First-principles data

| Compound | Method | Remark | Result |
|---|---|---|---|
| crystalline HfWC₂/a-Al₂O₃ gate stack, with 7 interfacial O atoms per nm² | r2SCAN with HSE06 band edges | a learned potential made the glass; doubtful | φBp 3.712 eV |
| amorphous Zr0.6Ga0.4O1.8 on 4H-SiC | r2SCAN with hybrid band edges | a learned potential made the glass | valence-edge offset (barrier for holes) 1.889 eV |
| largely disordered La3Ti on amorphous HfO2 | r2SCAN with HSE06 band edges | a learned potential made the glass; doubtful | φBp 4.614 eV |
| Mo3Au on amorphous ZrO2 | r2SCAN with HSE06 band edges | a learned potential made the glass; doubtful | φBp 3.676 eV |
| Ir₃Sc/a-SiO₂ gate stack | r2SCAN with HSE06 band edges | a learned potential made the glass; doubtful | φBp 5.488 eV |
| crystalline Cr/a-Al₂O₃ gate stack, with 7 interfacial O atoms per nm² | r2SCAN with HSE06 band edges | a learned potential made the glass; doubtful | φBp 2.841 eV |
| a-Nb₀.₆Si₀.₄O₂.₃/GaN heterojunction | r2SCAN with hybrid band edges | a learned potential made the glass | valence-edge offset (barrier for holes) 1.905 eV |
| amorphous Ta0.9La0.1O2.4 on GaN | r2SCAN with hybrid band edges | a learned potential made the glass | valence-edge offset (barrier for holes) 1.131 eV |
| largely disordered Pd₃Lu/a-Al₂O₃ gate stack, with 7 interfacial O atoms per nm² | r2SCAN with HSE06 band edges | a learned potential made the glass; doubtful | φBp 3.129 eV |
| crystalline MoZrN2 on amorphous ZrO2 with 7 O/nm² between them | r2SCAN with HSE06 band edges | a learned potential made the glass; doubtful | φBp 3.117 eV |
| Co(101̄0)–BiOBr monolayer interface | r2SCAN+rVV10 with HSE06 band edges | this method failed a lab check: a barrier's change between two contacts, against spectra | φBp 3.677 eV |
| a-Mg₀.₆Y₀.₄O₁.₀₃N₀.₁₁/GaN heterojunction | r2SCAN with hybrid band edges | a learned potential made the glass | valence-edge offset (barrier for holes) 0.405 eV |